r2SCAN meta-GGA run on Ba2CuIrO6 in I4/mmm finished: magnitude of ms(Cu) with SOC = 0.64 μB, magnitude of ms(Ir) with SOC = 1.02 μB, magnitude of ms(O) with SOC = 0.18 μB
r2SCAN+U run on Pu3CsF9 in No. 187 finished: magnitude of ms(Pu) with SOC = 4.28 μB
r2SCAN+U+rVV10 run on Mn2BiI8 in No. 12 finished: magnitude of ms(Mn) with SOC = 4.46 μB
r2SCAN+U run on TcNiAcO6 in No. 149 finished: magnitude of ms(Ni) with SOC = 1.64 μB, net spin magnetic moment including spin–orbit interaction = 2.00 μB per formula unit
r2SCAN meta-GGA run on PtNiHfMg in No. 216 finished: magnitude of ms(Ni) with SOC = 0.40 μB
r2SCAN+U run on CrAcO3 in No. 221 finished: magnitude of ms(Cr) with SOC = 2.36 μB
r2SCAN meta-GGA run on TaFe5 in Cmmm finished: magnitude of ms(Ta) with SOC = 0.57 μB, net spin magnetic moment including spin–orbit interaction = 10.79 μB per formula unit
r2SCAN+rVV10 run on Cs2LaUS4 in P2/m finished: magnitude of ms(U) with SOC = 2.39 μB, net spin magnetic moment including spin–orbit interaction = 2.81 μB per formula unit
r2SCAN+U run on VSbO2Br in No. 11 finished: magnitude of ms(V) with SOC = 2.25 μB
r2SCAN+rVV10 run on Cm4O3Br4 in No. 25 finished: magnitude of the Cm spin magnetic moment with spin-orbit coupling = 6.15 μB
r2SCAN+U run on PuCs2F6 in No. 164 finished: magnitude of ms(Pu) with SOC = 3.36 μB, net spin magnetic moment including spin–orbit interaction = 3.86 μB per formula unit
r2SCAN meta-GGA run on LaCmZr2O7 in No. 74 finished: magnitude of the Cm spin magnetic moment with spin-orbit coupling = 6.18 μB
r2SCAN+rVV10 run on NpAsTe in No. 11 finished: magnitude of ms(Np) with SOC = 3.51 μB
r2SCAN meta-GGA run on Ga2IrCo in No. 123 finished: magnitude of ms(Co) with SOC = 0.85 μB, net spin magnetic moment including spin–orbit interaction = 0.62 μB per formula unit
r2SCAN meta-GGA run on IrY3O7 in No. 63 finished: magnitude of ms(Ir) with SOC = 0.78 μB
r2SCAN meta-GGA run on Pt4RhFe5 in No. 47 finished: magnitude of ms(Fe) with SOC = 3.33 μB
r2SCAN+U run on NiEu2RaO5 in No. 71 finished: magnitude of ms(Eu) with SOC = 5.95 μB, magnitude of ms(Ni) with SOC = 1.59 μB
r2SCAN meta-GGA run on NiCoMnSb in No. 216 finished: magnitude of ms(Mn) with SOC = 3.82 μB, magnitude of ms(Co) with SOC = 1.60 μB, magnitude of ms(Ni) with SOC = 0.55 μB, net spin magnetic moment including spin–orbit interaction = 6.02 μB per formula unit
r2SCAN meta-GGA run on CuMnHf2 in No. 123 finished: magnitude of ms(Hf) with SOC = 0.36 μB, magnitude of ms(Mn) with SOC = 3.32 μB, net spin magnetic moment including spin–orbit interaction = 1.97 μB per formula unit
r2SCAN+rVV10 run on NpCe2Tl3Se6 in No. 12 finished: magnitude of ms(Ce) with SOC = 1.02 μB, magnitude of ms(Np) with SOC = 3.54 μB, net spin magnetic moment including spin–orbit interaction = 5.86 μB per formula unit
r2SCAN+U run on Sr2Pb2Cu3CmO8 in No. 10 finished: magnitude of the Cm spin magnetic moment with spin-orbit coupling = 6.30 μB
r2SCAN+rVV10 run on FrMnP in P4/nmm finished: magnitude of ms(Mn) with SOC = 3.86 μB
r2SCAN meta-GGA run on Pt2CeSi2 in No. 129 finished: magnitude of ms(Ce) with SOC = 0.83 μB
r2SCAN+rVV10 run on UOI in No. 12 finished: magnitude of ms(U) with SOC = 2.16 μB
r2SCAN meta-GGA run on NpMgS3 in No. 11 finished: magnitude of ms(Np) with SOC = 2.78 μB
r2SCAN meta-GGA run on A-site-ordered perovskite Sn4Cu3SrO12 finished: magnitude of ms(Cu) with SOC = 0.67 μB, net spin magnetic moment including spin–orbit interaction = 2.99 μB per formula unit
r2SCAN meta-GGA run on SnPd4Mn in No. 12 finished: magnitude of ms(Mn) with SOC = 4.17 μB
r2SCAN+U+rVV10 run on TlPbCrCl6 in P312 finished: magnitude of ms(Cr) with SOC = 2.74 μB
r2SCAN meta-GGA run on PuPb2NaO6 in No. 146 finished: magnitude of ms(Pu) with SOC = 1.08 μB, net spin magnetic moment including spin–orbit interaction = 0.96 μB per formula unit
r2SCAN+U run on UCu2NaI8 in No. 2 finished: magnitude of ms(Cu) with SOC = 0.21 μB, magnitude of ms(U) with SOC = 1.96 μB
r2SCAN meta-GGA run on YbPtO3 in Cmcm finished: magnitude of ms(Yb) with SOC = 0.43 μB, magnitude of ms(Pt) with SOC = 0.24 μB
r2SCAN+U run on NaTl2MoF6 in Fm-3m finished: magnitude of ms(Mo) with SOC = 1.74 μB, net spin magnetic moment including spin–orbit interaction = 3.00 μB per formula unit